| Crystal | Space group | Case | Method | Result | measured |
|---|---|---|---|---|---|
| YAlN2 | P3m1 | +2% (0001) biaxial strain | PBEsol | C33 171.0 GPa; C44 48.90 GPa; E_strain 5.448 meV/atom; direction-averaged in-plane stress σ_ip (positive for tension) 3.035 GPa; Voigt-Reuss-Hill Poisson ratio ν_VRH 0.348; polycrystalline longitudinal sound velocity 6.720 km s⁻¹ | - |
| MoSiC2 | P6_3mc | - | PBEsol | C33 454.2 GPa; C44 75.44 GPa; Voigt-Reuss-Hill Poisson ratio ν_VRH 0.301; polycrystalline longitudinal sound velocity 8.208 km s⁻¹; transverse wave speed c_T in a polycrystalline solid 4.378 km s⁻¹; Debye temperature (elastic) 645.1 K | - |
| WAl5 | P6_322 | - | PBEsol | C33 296.6 GPa; C44 111.8 GPa; Voigt-Reuss-Hill Poisson ratio ν_VRH 0.192; polycrystalline longitudinal sound velocity 6.826 km s⁻¹; transverse wave speed c_T in a polycrystalline solid 4.215 km s⁻¹; Debye temperature (elastic) 559.3 K | - |
| rutile tin dioxide | - | Pnnm before geometry optimization | PBEsol | C33 402.8 GPa; C44 89.11 GPa; energy relative to the rutile phase 0.000 meV/atom; Voigt-Reuss-Hill Poisson ratio ν_VRH 0.300 | C33 = 449.6 GPa (cassiterite (rutile structure), 298 K), C44 = 103.1 GPa (cassiterite (rutile structure), 298 K), Poisson's ratio = 0.29 (298 K) |
| Hf2ZrC3 | P-3m1 | - | PBEsol | C33 467.6 GPa; C44 195.5 GPa; Voigt-Reuss-Hill Poisson ratio ν_VRH 0.205; polycrystalline longitudinal sound velocity 6.738 km s⁻¹; transverse wave speed c_T in a polycrystalline solid 4.104 km s⁻¹; Debye temperature (elastic) 583.3 K | - |
| AlB2N3 | I-4m2 | - | PBEsol | C33 606.4 GPa; C44 240.0 GPa; Voigt-Reuss-Hill Poisson ratio ν_VRH 0.205; empirical-model Hv 33.49 GPa; polycrystalline longitudinal sound velocity 13.17 km s⁻¹; transverse wave speed c_T in a polycrystalline solid 8.023 km s⁻¹ | - |
| W2VN3 | P-6m2 | - | PBEsol | C33 815.0 GPa; C44 173.4 GPa; direction-averaged Drude plasma frequency 5.943 eV; Drude ħω_p (ab-plane component) 5.936 eV; free-carrier plasma energy in the c direction 5.958 eV; ρ_0λ averaged over transport directions 7.395 10⁻¹⁶ Ω m² | - |
| Hf2Ga | I4/mcm | - | PBEsol | C33 209.8 GPa; C44 91.98 GPa; Voigt-Reuss-Hill Poisson ratio ν_VRH 0.275; polycrystalline longitudinal sound velocity 4.202 km s⁻¹; transverse wave speed c_T in a polycrystalline solid 2.342 km s⁻¹; Debye temperature (elastic) 290.6 K | - |